Within HSE06, In-site Al (Al_{In}) in bixbyite indium oxide in Ia3̄ (indium site of S₆ point symmetry, uncharged defect) is found to have an on-site spring constant k_min of aluminum in the most compliant direction of 10.5 eV/Å², an on-site IFC of Al (intermediate axis) of 13.2 eV/Å² and an Al self-force constant along the stiffest principal axis of 13.2 eV/Å². Al on Si's site in 3C-SiC in F-43m (charge -1) was studied in r2SCAN, where its onsite force constant Φ_ii of the aluminum atom along any direction equals 20.4 eV/Å².